DFT results

[optB88-vdW//rev-vdW-DF2] the reaction Ti(N(CH3)2)(Cp)* → Ti(N(CH3)2)* + (Cp)* on Si-terminated C49-TiSi2(021) (axes a < c < b) (remark: this method puts whole depositions too far uphill): reaction energy (each species adsorbed separately) = 0.85 eV
[rev-vdW-DF2] AlN(101̄0) surface with each top-layer Al capped by one NH₂ and each top-layer N by one H, band of the scissor of NH2 bonded to Al (2 modes per cell) at the reacting site before the step N-H* + SiMe3(NMe2) → N-SiMe3* + HNMe2, A_cell = 0.9 nm²: harmonic wavenumber (intensity-weighted mean) = 1523 cm-1
[r2SCAN meta-GGA] ZnInGaO4 [R3m], Ta on In's site, ordered model, charge +2: distance from Ta to O (the 3 nearest O) = 1.99 Å, stretching force constant between Ta and O (the 3 nearest O) = 8.5 eV/Å², distance from Ta to O (the 4th to 6th nearest O) = 2.05 Å, stretching force constant between Ta and O (the 4th to 6th nearest O) = 4.5 eV/Å²
[r2SCAN+rVV10] pseudomorphic Ir/Au(100), 3 monolayers: work function = 5.51 eV, shortest distance from the first layer to substrate Au = 2.84 Å, Bader charge per atom of the first layer = -0.01 e, magnitude of the top layer's Hirshfeld spin moment per atom = 0.00 μB, top layer's d-band centre relative to the Fermi level = -1.75 eV
[r2SCAN meta-GGA] moly disilicide [I4/mmm], C11b lattice, tensile axis [100], 4 GPa isotropic pressure maintained, all other σij relaxed, σ and ε taken from the pressurized state: strain enthalpy (at 1% tensile strain) = 1.6 meV/atom, strain enthalpy (at 2.5% tensile strain) = 9.9 meV/atom, strain enthalpy (at 5% tensile strain) = 37.9 meV/atom, strain enthalpy (at 7.5% tensile strain) = 81.5 meV/atom, strain enthalpy (at 10% tensile strain) = 138.5 meV/atom, strain enthalpy (at 12.5% tensile strain) = 206.5 meV/atom
[ωB97M-V//ωB97X-D3(BJ)] gas-phase dissociation PH2(NEt2)⁺ → PH2 + NEt2⁺ (rearranged) (remark: not checked against measurements): dissociation energy at 0 K = 0.23 eV
[r2SCAN+rVV10] Au_2 cluster on graphene, most stable 3D or vertical isomer: shortest Au-Au distance within the cluster = 2.47 Å, shortest distance to a surface C atom = 2.35 Å, net Bader charge on the cluster = -0.07 e, net Hirshfeld spin moment on the cluster = 0.0 μB, adhesion energy against the free cluster frozen in this shape (positive if bound) = 0.97 eV
[r2SCAN meta-GGA] Ru [Fm-3m], Ag on Ru's site at the coherent twin boundary on (111): Bader charge of Ag (on the site nearest the fault plane) = -0.11 e, distance from Ag to its nearest atom (on the site nearest the fault plane) = 2.702 Å, Bader charge of Ag (far from the fault) = -0.12 e, distance from Ag to its nearest atom (far from the fault) = 2.742 Å, relaxation volume (far from the fault) = 3.5 Å³